Simulation summary

NbWTe4 (space group Cm), P substituting for Te (site 2 of 4), 1 in 24 | PBE+D3(BJ) | average DOS within approximately ±0.4 eV of the Fermi level: 0.485 states/eV per atom
costibite (cobalt antimony sulfide), substitutional iron impurity at the cobalt site, 1 in 8 | revPBE (remark: doubtful) | average DOS within approximately ±0.4 eV of the Fermi level: 0.287 states/eV per atom
ordered Ta0.5Nb0.5P (space group #44), substitutional arsenic impurity at the phosphorus site, 25% As | r2SCAN | average DOS within approximately ±0.4 eV of the Fermi level: 0.207 states/eV per atom
Si5C2Ge3 (space group Cm), P substituting for C (site 1 of 2), 1 in 6 | optB88-vdW | average DOS within approximately ±0.4 eV of the Fermi level: 0.177 states/eV per atom
ZrTaIr2Si2 (space group #31) | r2SCAN+SOC | average DOS within approximately ±0.4 eV of the Fermi level: 0.444 states/eV per atom
HfTiVN3 (space group #156) | TPSS | average DOS within approximately ±0.4 eV of the Fermi level: 0.522 states/eV per atom
PdNiGeSi (space group #31) | PBE | average DOS within approximately ±0.4 eV of the Fermi level: 0.317 states/eV per atom
A15 Mo3Ga | LDA | average DOS within approximately ±0.4 eV of the Fermi level: 0.439 states/eV per atom
CaGaGe (space group #194), neutral missing calcium atom (next to 6 Ge), 36-atom cell | PBEsol | average DOS within approximately ±0.4 eV of the Fermi level: 0.177 states/eV per atom
tetragonal iron telluride, neutral missing tellurium atom, 32-atom cell | LDA | average DOS within approximately ±0.4 eV of the Fermi level: 0.734 states/eV per atom | DOS spin polarization near EF: 11.11 % | net spin magnetization integrated over the cell: 37.39 μB | highest spin moment of any atom: 2.526 μB
Ti2CN (space group #166), neutral missing titanium atom, 28-atom cell | PBEsol | average DOS within approximately ±0.4 eV of the Fermi level: 0.217 states/eV per atom
CoNiAl3 (space group R3m), Zn substituting for Ni, 25% Zn | PBE | average DOS within approximately ±0.4 eV of the Fermi level: 0.712 states/eV per atom | DOS spin polarization near EF: -25.66 % | net spin magnetization integrated over the cell: 4.015 μB | highest spin moment of any atom: 1.187 μB
AlCu (space group P4/mmm), under +1.5% of biaxial strain in the (001) plane | PBEsol+D3(BJ) | average DOS within approximately ±0.4 eV of the Fermi level: 0.301 states/eV per atom
HfZr2N2 (space group #10) | rSCAN | average DOS within approximately ±0.4 eV of the Fermi level: 0.394 states/eV per atom
TiVO4 (space group #113) | r2SCAN | average DOS within approximately ±0.4 eV of the Fermi level: 0.348 states/eV per atom | DOS spin polarization near EF: 99.55 % | highest spin moment of any atom: 1.023 μB
Nb3RuN4 (space group #156), under -0.75% of biaxial strain in the (0001) plane | PW91 | average DOS within approximately ±0.4 eV of the Fermi level: 0.479 states/eV per atom
C15 HfZn2 (space group #227), neutral boron in an interstitial position, 24-atom cell | PBEsol | average DOS within approximately ±0.4 eV of the Fermi level: 0.736 states/eV per atom
YPbPS (space group #123), neutral sulfur on the phosphorus site, 32-atom cell | PBEsol | average DOS within approximately ±0.4 eV of the Fermi level: 0.125 states/eV per atom
NiRu (space group #123) | PBE | average DOS within approximately ±0.4 eV of the Fermi level: 1.456 states/eV per atom | mixing enthalpy (reference states: Ni and Ru, both in space group Fm-3m): 109.5 meV/atom
MgAl3 (space group Cmmm), neutral Al vacancy (next to 8 Al and 4 Mg), 32-atom cell | LDA (remark: doubtful: the k-mesh, or the interpolation on it, may be too coarse) | average DOS within approximately ±0.4 eV of the Fermi level: 0.397 states/eV per atom
Ge3Si2C (space group #156), substitutional aluminum impurity at the germanium site (site 2 of 3), 8.33% Al | LDA | average DOS within approximately ±0.4 eV of the Fermi level: 0.142 states/eV per atom
BaPtSb (space group #187) | PBEsol (remark: doubtful) | average DOS within approximately ±0.4 eV of the Fermi level: 0.553 states/eV per atom
ordered Hf0.5Ti0.5VO4 (space group #35), neutral missing vanadium atom (site 1 of 2), 24-atom cell | r2SCAN | average DOS within approximately ±0.4 eV of the Fermi level: 0.240 states/eV per atom | DOS spin polarization near EF: -45.43 % | net spin magnetization integrated over the cell: 0.963 μB | highest spin moment of any atom: 0.170 μB
SnPb3 (space group #156) | WC | average DOS within approximately ±0.4 eV of the Fermi level: 0.311 states/eV per atom